First-principles data

Crystal & System & Method & Remark & Result \\
\hline
amorphous multicomponent oxide with In, Ga and Zn cations in a mole ratio of 2:2:1 & O atom (bonded to 3 In and 1 Zn at 2.13 to 2.25 Å), defect-free, melt-quenched sample 5 & r2SCAN with semicore states & such values missed their lab check; a learned potential made the glass & C_Q(¹⁷O) 2.80 MHz \\
amorphous In-Ga-O with In:Ga = 1:1 & O atom (bonded to 2 In and 1 Ga at 1.84 to 2.19 Å), defect-free, melt-quenched sample 1 & r2SCAN with semicore states & such values missed their lab check; a learned potential made the glass & C_Q(¹⁷O) 3.79 MHz \\
amorphous InGaZnO$_{4}$ with a low mass density of 4.75 g cm⁻³ & O atom (bonded to 1 In, 1 Ga and 1 Zn at 1.81 to 2.08 Å), defect-free, melt-quenched sample 1 & LAK on r2SCAN geometries & such values missed their lab check; a learned potential made the glass & C_Q(¹⁷O) -4.02 MHz \\
amorphous Ga-Zn oxide (Ga:Zn = 1:5) & O atom (bonded to 5 Zn; 3.92 Å from the defect) at an O vacancy holding one H (charge +1; as H on metal; the missing O was bonded to 4 Zn; nearest metals Zn at 1.7 Å, Zn at 2.1 Å, Zn at 2.8 Å, Zn at 3.2 Å and Zn at 3.6 Å) & HSE06 on r2SCAN geometries & such values missed their lab check; a learned potential made the glass; includes a lasting rearrangement of the glass; the sign means little, as η is near 1 & C_Q(¹⁷O) 1.59 MHz \\
amorphous multicomponent oxide with In, Ga and Zn cations in a mole ratio of 3:1:2 & O atom (bonded to 3 In and 1 Zn at 1.87 to 2.59 Å), defect-free, melt-quenched sample 1 & r²SCAN & such values missed their lab check; a learned potential made the glass & C_Q(¹⁷O) 4.09 MHz; quadrupole asymmetry parameter η 0.07 \\
amorphous Ga2O3 & O atom (bonded to 3 Ga; 2.51 Å from the defect) at an O vacancy (charge +2; the missing O was bonded to 4 Ga; nearest metals Ga at 2.1 Å, Ga at 2.2 Å, Ga at 2.3 Å, Ga at 2.4 Å and Ga at 3.3 Å) & LAK on r2SCAN geometries & such values missed their lab check; a learned potential made the glass & C_Q(¹⁷O) 5.52 MHz \\
amorphous In-Zn-O with In:Zn = 1:1 & O atom (bonded to 1 In and 3 Zn at 1.95 to 2.20 Å), defect-free, melt-quenched sample 2 & LAK on r2SCAN geometries & such values missed their lab check; a learned potential made the glass; the sign means little, as η is near 1 & C_Q(¹⁷O) -1.34 MHz \\
amorphous multicomponent oxide with In, Ga and Zn cations in a mole ratio of 1:4:1 & O atom (bonded to 2 Ga and 1 Zn; 2.85 Å from the defect) at an O vacancy holding two H (charge 0; as two H on metals; the missing O was bonded to 3 Ga; nearest metals Ga at 1.8 Å, Ga at 2.0 Å, Ga at 2.4 Å, Ga at 2.8 Å and Zn at 3.2 Å) & r²SCAN & such values missed their lab check; a learned potential made the glass & C_Q(¹⁷O) 5.07 MHz; quadrupole asymmetry parameter η 0.42 \\
amorphous In-Zn-O with In:Zn = 5:1 & O atom (bonded to 3 In; 3.46 Å from the defect) at interstitial H (charge +1; as a hydroxyl; nearest metals In at 2.5 Å, In at 2.6 Å, In at 2.7 Å, In at 2.9 Å and In at 3.0 Å) & HSE06 on r2SCAN geometries & such values missed their lab check; a learned potential made the glass & C_Q(¹⁷O) 5.05 MHz \\
amorphous In-Ga-Zn oxide (In:Ga:Zn = 4:2:3) & O atom (bonded to 2 Ga and 1 Zn; 2.55 Å from the defect) at an O vacancy holding one H (charge +1; as H on metal; the missing O was bonded to 2 In and 1 Ga; nearest metals Ga at 1.7 Å, In at 2.2 Å, In at 2.3 Å, Zn at 2.7 Å and Zn at 3.5 Å) & HSE06 on r2SCAN geometries & such values missed their lab check; a learned potential made the glass & C_Q(¹⁷O) 3.75 MHz \\
amorphous multicomponent oxide with In, Ga and Zn cations in a mole ratio of 2:1:1 & O atom (bonded to 1 In, 1 Ga and 1 Zn; 2.89 Å from the defect) at an O vacancy (charge 0; the missing O was bonded to 1 In, 1 Ga and 1 Zn; nearest metals Ga at 1.4 Å, In at 1.8 Å, Zn at 2.0 Å, In at 3.6 Å and In at 3.8 Å) & r²SCAN & such values missed their lab check; a learned potential made the glass & C_Q(¹⁷O) 5.77 MHz; quadrupole asymmetry parameter η 0.16 \\
amorphous In-Zn-O with In:Zn = 2:1 & O atom (bonded to 2 In and 2 Zn; to 3 In and 2 Zn without the defect; 3.24 Å from the defect) at an O vacancy holding one H (charge -1; as H on metal; the missing O was bonded to 3 In; nearest metals In at 2.0 Å, In at 2.0 Å, In at 2.2 Å, In at 3.3 Å and In at 3.8 Å) & r²SCAN & such values missed their lab check; a learned potential made the glass; the structure isn't a minimum in HSE06; it may ionize in a larger cell; metals trap two of the electrons, and in HSE06 such forms are almost never as stable as charge +1; includes a lasting rearrangement of the glass & C_Q(¹⁷O) -2.75 MHz; quadrupole asymmetry parameter η 0.89 \\
amorphous multicomponent oxide with In, Ga and Zn cations in a mole ratio of 10:1:1 & O atom (bonded to 2 Ga and 1 Zn; 2.87 Å from the defect) at interstitial H (charge +1; as a hydroxyl; nearest metals Zn at 2.4 Å, In at 2.6 Å, Ga at 2.6 Å, In at 2.7 Å and In at 2.8 Å) & r²SCAN & such values missed their lab check; a learned potential made the glass & C_Q(¹⁷O) 4.43 MHz; quadrupole asymmetry parameter η 0.28 \\
amorphous multicomponent oxide with In, Ga and Zn cations in a mole ratio of 1:1:2 & O atom (bonded to 1 In and 2 Ga; 3.11 Å from the defect) at an O vacancy holding two H (charge 0; as two H on metals; the missing O was bonded to 1 In and 3 Zn; nearest metals Zn at 1.8 Å, In at 2.1 Å, Zn at 2.1 Å, Zn at 2.6 Å and Zn at 3.5 Å) & LAK on r2SCAN geometries & such values missed their lab check; a learned potential made the glass & C_Q(¹⁷O) -3.94 MHz \\
amorphous multicomponent oxide with In, Ga and Zn cations in a mole ratio of 5:1:3 & O atom (bonded to 2 In and 2 Zn; 3.51 Å from the defect) at interstitial H (charge -1; as a hydroxyl; nearest metals Zn at 2.4 Å, Zn at 2.4 Å, In at 2.7 Å, In at 2.7 Å and Ga at 2.7 Å) & LAK on r2SCAN geometries & such values missed their lab check; a learned potential made the glass; it may ionize in a larger cell; metals trap two of the electrons, and in HSE06 such forms are almost never as stable as charge +1 & C_Q(¹⁷O) -2.82 MHz \\
amorphous multicomponent oxide with In, Ga and Zn cations in a mole ratio of 1:3:2 & O atom (bonded to 1 Ga and 2 Zn; 3.82 Å from the defect) at an O vacancy holding two H (charge +2; as one H on metal and a hydroxyl; the missing O was bonded to 1 In, 1 Ga and 2 Zn; nearest metals Ga at 1.7 Å, Zn at 2.1 Å, Zn at 2.3 Å, In at 2.8 Å and Ga at 3.5 Å) & LAK on r2SCAN geometries & such values missed their lab check; a learned potential made the glass & C_Q(¹⁷O) 4.67 MHz \\
amorphous Ga-Zn-O with Ga:Zn = 1:1 & O atom (bonded to 2 Ga and 1 Zn; 2.93 Å from the defect) at interstitial H (charge -1; as H on metal; nearest metals Ga at 1.6 Å, Zn at 2.4 Å, Ga at 3.0 Å, Ga at 3.2 Å and Zn at 3.3 Å) & LAK on r2SCAN geometries & such values missed their lab check; a learned potential made the glass; usually not the lowest form at this charge & C_Q(¹⁷O) 4.72 MHz \\
amorphous In-Zn oxide (In:Zn = 1:5) & O atom (neighbours Zn at 1.90 Å (which has 4 O), Zn at 1.93 Å (4 O), In at 2.04 Å (4 O); 2.77 Å from the defect) at an O vacancy holding two H (charge 0; as two H on metals; the missing O was bonded to 3 In; nearest metals In at 2.0 Å, In at 2.3 Å, In at 2.8 Å, Zn at 3.5 Å and Zn at 3.6 Å) & HSE06 on r2SCAN geometries & such values missed their lab check; a learned potential made the glass & C_Q(¹⁷O) 5.01 MHz; quadrupole asymmetry parameter η 0.30 \\
amorphous multicomponent oxide with In, Ga and Zn cations in a mole ratio of 4:1:1 & O atom (neighbours Ga at 1.96 Å (which has 4 O), Zn at 2.01 Å (4 O), In at 2.05 Å (4 O); 1.81 Å from the defect) at an O vacancy (charge +2; the missing O was bonded to 3 In and 1 Ga; nearest metals Ga at 1.6 Å, In at 2.1 Å, In at 2.5 Å, In at 2.8 Å and In at 3.3 Å) & r²SCAN & such values missed their lab check; a learned potential made the glass & C_Q(¹⁷O) 4.33 MHz; quadrupole asymmetry parameter η 0.60 \\
amorphous multicomponent oxide with In, Ga and Zn cations in a mole ratio of 1:1:4 & O atom (bonded to 2 Ga and 1 Zn at 1.83 to 1.96 Å), defect-free, melt-quenched sample 2 & LAK on r2SCAN geometries & such values missed their lab check; a learned potential made the glass & C_Q(¹⁷O) 4.64 MHz \\
amorphous multicomponent oxide with In, Ga and Zn cations in a mole ratio of 3:2:1 & O atom (bonded to 1 In, 1 Ga and 1 Zn; 3.83 Å from the defect) at an O vacancy (charge 0; the missing O was bonded to 2 In and 1 Zn; nearest metals In at 1.6 Å, In at 2.3 Å, Ga at 2.8 Å, Zn at 2.9 Å and Ga at 3.4 Å) & LAK on r2SCAN geometries & such values missed their lab check; a learned potential made the glass & C_Q(¹⁷O) -4.76 MHz \\
amorphous Ga-Zn-O with Ga:Zn = 5:1 & O atom (bonded to 2 Ga at 1.79 Å), defect-free, melt-quenched sample 2 & LAK on r2SCAN geometries & such values missed their lab check; a learned potential made the glass & C_Q(¹⁷O) -5.06 MHz \\
amorphous In-Zn-O with In:Zn = 1:3 & O atom (bonded to 1 In and 2 Zn at 1.98 to 2.08 Å), defect-free, melt-quenched sample 1 & r2SCAN with semicore states & such values missed their lab check; a learned potential made the glass & C_Q(¹⁷O) 2.35 MHz \\
amorphous multicomponent oxide with In, Ga and Zn cations in a mole ratio of 3:1:1 & O atom (bonded to 3 In and 1 Zn at 2.08 to 2.31 Å), defect-free, melt-quenched sample 4 & HSE06 on r2SCAN geometries & such values missed their lab check; a learned potential made the glass & C_Q(¹⁷O) 2.92 MHz \\